When a neutral chromium monovacancy (VCr) in TiCrC in No. 160 (36-atom host supercell, chemical potentials taken from the elemental phases) is calculated with MACE-MPA-0 (machine-learned potential), the formation enthalpy is 1.70 eV. When a neutral H interstitial in SnZnSe2 in Pmmn (32-atom cell, from the pure elements) is calculated with vdW-DF-C09 (remark: doubtful: it includes the strain energy of another functional's geometry), the formation enthalpy is 1.28 eV. We ran DFT-PBEsol on neutral titanium on the copper site (TiCu) in Ti6CuZn in No. 123 (32-atom host supercell, chemical potentials taken from the elemental phases) and found that its formation enthalpy is 0.44 eV. We ran PET-OMat-S (machine-learned potential) on a neutral cobalt monovacancy (VCo) (next to 2 Fe and 6 Mn) in Mn5FeCo6 in No. 65 (36-atom host supercell, chemical potentials taken from the elemental phases) and found that its formation enthalpy is 1.66 eV. When a neutral selenium monovacancy (VSe) (next to 2 Cd and 2 Mg) in MgCd2SeTe2 in No. 8 (36-atom host supercell, chemical potentials taken from the elemental phases) is calculated with r2SCAN+D4, the formation enthalpy is 3.67 eV. When a neutral native iron interstitial (Fe_i) in BaFe2C2 in No. 139 (25-atom host supercell, chemical potentials taken from the elemental phases) is calculated with DFT-r2SCAN (remark: doubtful: it includes the strain energy of another functional's geometry), the formation enthalpy is 3.03 eV. When a neutral native nitrogen interstitial (N_i) in ZrTi2AgN in No. 123 (30-atom host supercell, chemical potentials taken from the elemental phases) is calculated with DFT-HSE06 (remark: doubtful: it includes the strain energy of another functional's geometry), the formation enthalpy is -2.70 eV. When a neutral nickel monovacancy (VNi) (4-fold site) in Pt2Ni3B2 in No. 12 (35-atom host supercell, chemical potentials taken from the elemental phases) is calculated with r2SCAN+rVV10 (remark: doubtful: it includes the strain energy of another functional's geometry), the formation enthalpy is 0.92 eV. We ran SevenNet-l3i5+D3(BJ) (machine-learned potential) on neutral cadmium on the magnesium site (CdMg) (next to 3 S and 1 Se) in Mg3Cd3S2Se4 in No. 156 (36-atom host supercell, chemical potentials taken from the elemental phases) and found that its formation enthalpy is 1.55 eV. When a neutral iridium monovacancy (VIr) in ZrIrGa5 in No. 123 (28-atom host supercell, chemical potentials taken from the elemental phases) is calculated with DFT-HSE06 (remark: doubtful: it includes the strain energy of another functional's geometry), the formation enthalpy is 2.26 eV. When a neutral Sn-on-S antisite (next to 1 Cd and 5 Pb) in Pb6CdSnS8 in P2/m (32-atom cell, from the pure elements) is calculated with DFT-PBEsol, the formation enthalpy is 2.75 eV. When a neutral radium monovacancy (VRa) in LiRaAgAs2 in No. 119 (25-atom host supercell, chemical potentials taken from the elemental phases) is calculated with DFT-r2SCAN, the formation enthalpy is 3.37 eV. We ran DFT-r2SCAN on a neutral Hf vacancy (site 1 of 3) in Hf5TiC2N4 in P-3m1 (36-atom cell, from the pure elements) and found that its formation enthalpy is 4.98 eV. We ran PBEsol+D3(BJ) on a neutral Bi vacancy (site 1 of 2) in CsRbMg2Bi2 in P4mm (24-atom cell, from the pure elements) (remark: doubtful: it includes the strain energy of another functional's geometry) and found that its formation enthalpy is 3.03 eV. When a neutral Pb vacancy (next to 2 Se and 4 Te) in Pb3Sn3SeTe5 in P2/m (24-atom cell, from the pure elements) is calculated with DFT-PBEsol, the formation enthalpy is 1.34 eV. We ran r2SCAN+rVV10 on a neutral Y vacancy in YHfNi2Al4 in Amm2 (32-atom cell, from the pure elements) and found that its formation enthalpy is 3.61 eV.